Simulation summary

PBEsol, fully quasi-harmonic predicts that Ag2ZnCl4 (space group Fd-3m) has a full-QHA α_V/3 at 300 K (PBEsol) of 15.1 ppm/K.